First-principles data

Compound; Symmetry; Case; Method; Remark; Result
AgZrNO; P4/mmm; at 2.5 GPa; DFT-PBEsol; -; cell volume per atom 12 Å^3/atom
ordered In0.25Al0.75P; I4/mmm, no. 139; -; DFT-PBEsol; -; density of states within about 0.2 eV of the Fermi energy 0.428 states/eV per atom
CO2; Pnma; at 2 GPa; rev-vdW-DF2; doubtful: the pseudopotential, basis or grid may have caused an error; calculated lowest direct bandgap 7.093 eV
Pb2CdSnTe4; Imm2, no. 44; -; PET-MAD-S 1.6 (machine-learned potential); -; formation energy per atom -0.4 eV per atom
Li6UO6; R-3m, no. 166; +3% strain along [1-100], no Poisson relaxation; DD-RSH-CAM; -; calculated bandgap energy 6.5 eV
Zr5Mo2; I4/mmm, no. 139; -; PET-OMat-S (machine-learned potential); -; "elastic stiffness coefficient c44 45.14 GPa; νH 0.325; longitudinal wave speed cL in a polycrystal 4.712 km/s; speed of sound (shear waves, polycrystal) 2.401 km/s; elastic Debye temperature θD 291.1 K"
ZrHf2Al4; I4/mmm; on the lattice of ZrTa2Al4; DFT-PBEsol; -; calculated bandgap energy 0.0 eV
FeCo2Ni; I-4m2, no. 119; +0.8% equibiaxial strain in (001); DFT-r2SCAN; -; cell volume per atom 11 Å^3/atom